r²SCAN gives Li3Lu3SnGe2 (P-62m, hexagonal) a bulk modulus B0 of 65 GPa.